Computed values

crystal & space group & system & expt. & functional & remark & result \\
\hline
La2RhCo3As4 & C222 & Mn substituting for Co (5-fold site), 1 in 9 & - & DFT-PBEsol & - & density of states within about 0.4 eV of the Fermi level 0.684 states/eV per atom; spin polarisation near the Fermi level -4.81 %; net spin moment of the cell 4.297 μB; largest spin moment on one atom 1.790 μB \\
ordered HfSn0.5Ge0.5O4 & Cmm2 & - & - & DD-PBE0 & - & theoretical widest gap near the Fermi level 4.911 eV; theoretical gap between filled and empty levels 4.911 eV \\
chromium(II) bromide & P42/mnm & - & CrBr2 (monoclinic, C2/m): formation enthalpy -302.1 kJ/mol (298 K) & DFT-r2SCAN & - & formation energy -1.12 eV per atom \\
Pd8AuSn2 & C2/m & - & - & PET-OMAD-S (machine-learned potential) & - & volume 15.7 Å³ per atom \\
ordered Cd0.25Hg0.75S0.5Te0.5 & R3m & - & - & r²SCAN0 & - & theoretical widest gap near the Fermi level 0.501 eV; theoretical gap between filled and empty levels 0.501 eV \\
GaAl4P2As3 & R3m & neutral P-on-As antisite (site 2 of 3), 70-atom cell, from the pure elements & - & DFT (LDA) & doubtful: it includes the strain energy of another functional's geometry & formation energy -0.24 eV \\
VP2S6 & R3 & 2D form, 1-layer & - & r²SCAN+D3(BJ) & - & largest spin moment on one atom 1.362 μB \\
hafnium disilicide & C2/c & Sn incorporated on the Si sublattice (SnSi) (next to 4 Hf and 4 Si), sublattice concentration 1/20 & - & PET-OMat-S (machine-learned potential) & - & substitution energy 0.82 eV \\
IrSn & P-3m1 & Na incorporated on the Sn sublattice (NaSn), sublattice concentration 1/18 & - & DFT-r2SCAN & - & density of states within about 0.4 eV of the Fermi level 0.404 states/eV per atom \\
La2YRhPd2Sn3 & Amm2 & (010) slab, d_slab = 13.1 Å & - & MACE-MPA-0 (machine-learned potential) & - & surface energy 0.98 J/m² \\
silica & P6322 & Br incorporated on the O sublattice (BrO) (site 1 of 2), sublattice concentration 1/24 & - & DFT-r2SCAN & - & net spin moment of the cell 1.003 μB; largest spin moment on one atom 0.187 μB \\
La2PtPd2 & Immm & - & - & DFT-PBEsol & - & elastic Debye temperature 188.7 K \\
ordered Cd0.25Hg0.5Zn0.25Te & P1 & neutral Cd antisite on the Hg site (CdHg) (site 1 of 2), 32-atom supercell, elemental reference states & - & DFT-r2SCAN & - & formation energy -0.74 eV \\
vanadyl molybdate & P4/n & - & - & DFT-PBEsol & - & formation energy -2.18 eV per atom \\
gallium niobate & I-4 & Mg incorporated on the Ga sublattice (MgGa), sublattice concentration 1/4 & - & DFT-PBEsol & - & net spin moment of the cell 1 μB; largest spin moment on one atom 0.104 μB \\
barium zincate & Pna21 & (100) slab, d_slab = 15.8 Å & - & DFT-r2SCAN & - & surface energy 0.49 J/m² \\
Y4Sc3GaC4O4 & Pm & - & - & DFT-r2SCAN & - & mean distance from Sc to its 4 nearest neighbours 2.202 Å; mean distance from Ga to its 4 nearest neighbours 2.119 Å \\
LaYPd4Al2 & P-6m2 & Ga incorporated on the Al sublattice (GaAl), sublattice concentration 1/8 & - & DFT-PBEsol & - & substitution energy 0.14 eV \\
SrP2 & P21/c & Te substituting for P (site 2 of 3), 1 in 24 & - & DFT-r2SCAN & - & substitution energy 0.84 eV \\
Sc3MnC3 & Cmcm & - & - & DFT-HSE06 & - & density of states within about 0.4 eV of the Fermi level 0.396 states/eV per atom \\
Mn2Co3Si & Cmmm & - & - & DFT-PBEsol & - & volume 10.9 Å³ per atom \\
LiCa2AgCl6 & R3 & neutral Ca vacancy (VCa) (site 2 of 2), 30-atom host supercell & - & DFT-PBEsol & - & theoretical widest gap near the Fermi level 3.400 eV; theoretical gap between filled and empty levels 0.000 eV \\
V6RuPd & Pm-3 & neutral Ru vacancy (Vac_Ru), 32-atom host supercell & - & DFT-PBEsol & - & density of states within about 0.4 eV of the Fermi level 1.134 states/eV per atom \\
Ca2Nb3O8 & C2/m & neutral Ca vacancy (VCa), 26-atom supercell, elemental reference states & - & DFT-HSE06 & doubtful: it includes the strain energy of another functional's geometry & formation energy 2.81 eV \\